Calculated properties

1. SiH₂I₂ on bare TiN(111) (Ti termination), coverage 1.08 per nm², reacted: split into SiH (on Ti), H (on Ti) and 2 × I (on Ti), 1 Si-H and 2 I-Si bonds opened: vdW-DF2 (remark: the same calculation in r2SCAN+rVV10 missed its lab check) energy change on reactive adsorption of the gas-phase molecule (negative if exothermic) -7.13 eV
2. aniline adsorbed on zinc-blende ZnS(110), with one H2S for each top Zn, a third of them split into SH and H, coverage 0.82 per nm², reacted: its N on 1 Zn, H2S came loose from the slab, and in the surface 1 S-Zn bond opened: RPBE-D3//r²SCAN+rVV10 (remark: not checked against measurements; other products may be lower) energy change on reactive adsorption of the gas-phase molecule (negative if exothermic) -0.78 eV
3. AlMe2(OiPr) adsorbed on bare GaN(10-10), coverage 1.01 per nm², reacted: split into AlC4H10O (on Ga and N) and CH3 (on Ga), 1 Al-C bond opened: HSE06-D3//r²SCAN+rVV10 (remark: not checked against measurements; counts from the monomer, though the vapour can be largely dimers; other products may be lower) energy change on reactive adsorption of the gas-phase molecule (negative if exothermic) -4.25 eV
4. XeF₂ adsorbate on a bare β-Ga₂O₃(010) slab, coverage 0.73 per nm², reacted: split into Xe (unbound) and 2 × F (on Ga), 2 Xe-F bonds opened: RPBE-D3//r²SCAN+rVV10 (remark: not checked against measurements; the surface is metastable, as it has a lower form; other products may be lower) energy change on reactive adsorption of the gas-phase molecule (negative if exothermic) -3.99 eV
5. WF₆ adsorbate on a bare β-Si₃N₄(101̄0) slab, coverage 0.76 per nm², reacted: split into WF4 (on N) and 2 × F (on Si), 2 W-F bonds opened: RPBE-D3//r²SCAN+rVV10 (remark: not checked against measurements; other products may be lower) energy change on reactive adsorption of the gas-phase molecule (negative if exothermic) -6.33 eV
6. SOCl₂ on clean monoclinic HfO₂(1̄11), coverage 0.76 per nm², reacted: split into SOCl (on Hf and O) and Cl (on Hf), 1 S-Cl bond opened: RPBE-D3//r²SCAN+rVV10 (remark: not checked against measurements; other products may be lower) energy change on reactive adsorption of the gas-phase molecule (negative if exothermic) -2.20 eV
7. WCl6 adsorbed on Si(100)-(2×1), with one OH and one H on each dimer, and every OH on the same side of the row, coverage 0.85 per nm², reacted: WHCl6 (with H from the surface, on Si): RPBE-D3//r²SCAN+rVV10 (remark: not checked against measurements; the surface is metastable, as it has a lower form; other products may be lower) energy change on reactive adsorption of the gas-phase molecule (negative if exothermic) -0.69 eV
8. O₃ adsorbate on the clean (110) surface of copper, coverage 0.93 per nm², reacted: split into 3 × O (on Cu), 2 O-O bonds opened: vdW-DF2 (remark: the same calculation in r2SCAN+rVV10 missed its lab check; other products may be lower) energy change on reactive adsorption of the gas-phase molecule (negative if exothermic) -6.95 eV
9. O₃ on the 0.25 ML fcc-O (2×2) precovered Pt(111) surface, coverage 0.94 per nm², reacted: split into O2 (on Pt) and O (on Pt), 1 O-O bond opened: rev-vdW-DF2 (remark: not checked against measurements; other products may be lower) energy change on reactive adsorption of the gas-phase molecule (negative if exothermic) -2.17 eV
10. acetic acid adsorbed on α-cristobalite SiO2(101) with 4.9 Si-H per nm², coverage 0.61 per nm², reacted: C2H5O2 (with H from the surface, on Si): HSE06-D3//r²SCAN+rVV10 (remark: not checked against measurements; other products may be lower) energy change on reactive adsorption of the gas-phase molecule (negative if exothermic) -1.51 eV
11. F2 adsorbed on Ge(100)-(2×1), with one OH and one H on each dimer, and every OH on the same side of the row, coverage 0.78 per nm², reacted: split into 2 × F (on Ge), 1 F-F bond opened: rev-vdW-DF2//r²SCAN+rVV10 (remark: not checked against measurements) energy change on reactive adsorption of the gas-phase molecule (negative if exothermic) -6.13 eV
12. SiMe3Cl adsorbed on amorphous Ta2O5 with 4.7 OH per nm², coverage 0.79 per nm², reacted: split into SiC3H9 (on O) and Cl (unbound), 1 Si-Cl bond opened: rev-vdW-DF2//r²SCAN+rVV10 (remark: not checked against measurements; one small patch, and a learned potential made the glass; the surface is metastable, as it has a lower form; other products may be lower) energy change on reactive adsorption of the gas-phase molecule (negative if exothermic) -1.39 eV